Simulation summary

Q: What does MACE-MPA-0 (machine-learned potential) give for Ga$_4$Si (I4/m) (remark: doubtful: it relaxed to a cell whose proportions differ from the given one's by over 8%; without LO-TO splitting)?
A: The maximum zone-center phonon frequency (no LO-TO splitting) is 158 cm⁻¹.

Task: estimate the SevenNet-0 (machine-learned potential) result for TaIrAu (Imm2) (remark: doubtful: it relaxed to a cell whose proportions differ from the given one's by over 8%).
Answer: volume per atom 17 Å3/atom